With r²SCAN, we obtain for zirconium replacing aluminum neighboring beryllium replacing aluminum in wurtzite AlN (in its lowest form at each charge) (remark: not checked against measurements) a lowest eigenvalue of the elastic dipole tensor in charge state 0 (positive for lattice expansion) of 0.1 eV, a median of the three elastic dipole tensor eigenvalues for the defect with charge 0 (positive when the crystal tends to expand) of 7.5 eV and a largest eigenvalue of the defect force-dipole tensor at charge 0 (positive when the defect expands the lattice) of 8.0 eV.
Calculations on an In atom (bonded to 5 O at 2.03 to 2.33 Å) in a-InGaZnO (In:Ga:Zn = 5:1:3) (defect-free, quenched sample 5) with LAK on r2SCAN geometries (remark: such values missed their lab check, which had only other elements; a learned potential made the glass) yield a C_Q (e²qQ/h) of ¹¹⁵In of 244 MHz.
With harmonic transition-state theory on optB88-vdW//rev-vdW-DF2, we obtain for the reaction Al(CH3)3* + NiCl2* → Al(CH3)3Cl* + NiCl* on the Al-terminated NiAl(100) surface (remark: the same calculation in rev-vdW-DF2 missed its lab check on barriers; only an estimate, as no saddle converged; further bonds break past the saddle) a base-10 logarithm of the per-site forward rate constant in s⁻¹ at 200 °C and unit coverages of 11.0, a base-10 logarithm of the per-site forward rate constant in s⁻¹ at 300 °C and unit coverages of 11.4 and a base-10 logarithm of the per-site forward rate constant in s⁻¹ at 400 °C and unit coverages of 11.7.
Calculations on Si substituting for Ni in amorphous Ni50Ta50 (mean over sites) with PBEsol on r2SCAN geometries (remark: not checked against measurements; a learned potential made the glass; only 2 sites gave a value) yield an E_sub (vs. bulk Si and bulk Ni) of -0.87 eV.